Computed values

- trigonal Ag7Au2(2-1-11) slab (P-31m): r2SCAN surface formation energy 0.91 J m-2
- triclinic ZnGaAlTeSe3(1 0 1) slab (P1): r²SCAN+rVV10 surface formation energy 0.55 J m-2
- rhombohedral Ba3Sr3Lu2Ir2O12(21-31) slab (R32): r2SCAN (remark: may be polar) surface formation energy 1.22 J m-2
- rhombohedral Bi3ScO6(10-11) slab (R-3): r2SCAN surface formation energy 0.48 J m-2
- orthorhombic BaMgH3F(2 1 1) slab (Pnma): r2SCAN surface formation energy 0.21 J m-2
- tetragonal BaAu2O2(1 0 0) slab (I41/amd): r2SCAN surface formation energy 0.64 J m-2
- orthorhombic ordered Cd0.75Zn0.25Te(2 1 0) slab (Pmn21): r²SCAN+rVV10 surface formation energy 0.34 J m-2
- monoclinic Cs2Ir2Pt2GeSiAs2(0 1 0) slab (C2): PBEsol surface formation energy 0.31 J m-2
- rhombohedral ScNi3Cu2(0001) slab (R3m), ISPIN = 1: r2SCAN surface formation energy 1.96 J m-2
- rhombohedral ZrNbFe3Rh(0001) slab (R3m): r2SCAN surface formation energy 2.43 J m-2
- orthorhombic Fe2PtB2(1 0 1) slab (Cmmm): r2SCAN surface formation energy 1.82 J m-2
- tetragonal Ir6BeGa4Al(0 0 1) slab (P4mm): LDA surface formation energy 2.01 J m-2
- Zr2BeB3 (R-3), (01-11) surface: r2SCAN surface formation energy 3.01 J m-2
- Cu3MoAsSe3 (Pma2), (001) surface: r2SCAN surface formation energy 0.53 J m-2
- monoclinic La2CrRuO6(1 1 2) slab (P21/c): r2SCAN surface formation energy 1.32 J m-2
- tetragonal Mg2SnSiN4(1 1 2) slab (I-42m): r2SCAN (remark: may be polar) surface formation energy 2.38 J m-2
- cubic AgAl2(2 1 0) slab (Fm-3m): r2SCAN surface formation energy 1.00 J m-2
- tetragonal Ti2Pt2PbSn(2 0 1) slab (P-4m2): r²SCAN+rVV10 (remark: may be polar) surface formation energy 1.92 J m-2
- LaNbO4 (P21/c), (100) surface: r2SCAN surface formation energy 0.88 J m-2
- hexagonal Re7MnB16(10-10) slab (P-6m2), different surface termination, without spin polarization: r2SCAN surface formation energy 3.37 J m-2
- orthorhombic Sr11P6O2(1 0 0) slab (Ibam): r2SCAN surface formation energy 0.59 J m-2
- cubic beryllium aluminum oxide (BeAl2O4) (Fd-3m), (2 1 0) slab: r2SCAN surface formation energy 2.06 J m-2
- triclinic zirconium(II) bromide (ZrBr2) (P-1), (0 3 -1) slab: r²SCAN+rVV10 (remark: perhaps lowered by a distortion) surface formation energy 0.23 J m-2
- orthorhombic MgB2C2(0 0 1) slab (P2221): PBEsol surface formation energy 1.47 J m-2
- cubic ZrIrSb(3 3 1) slab (F-43m): r2SCAN (remark: may be polar) surface formation energy 1.89 J m-2
- tetragonal LiPt2Al(1 1 2) slab (I4/mmm): r²SCAN+rVV10 surface formation energy 1.77 J m-2
- cubic Ta6FeIr(2 1 1) slab (Pm-3): r2SCAN surface formation energy 2.98 J m-2
- alpha-ZrSi (Pnma), (210) surface: PBEsol surface formation energy 1.75 J m-2
- hexagonal MnAuSe2(21-30) slab (P63/mmc): r2SCAN surface formation energy 0.37 J m-2
- monoclinic NaTi2Nb2N5(3 0 -1) slab (C2/m): r2SCAN surface formation energy 1.11 J m-2
- orthorhombic zinc diselenite (ZnSe2O5) (Pbcn), (1 0 1) slab: r²SCAN+rVV10 surface formation energy 0.54 J m-2
- orthorhombic W2NiRh2Ir3(0 0 1) slab (Amm2), ISPIN = 1: r2SCAN surface formation energy 2.60 J m-2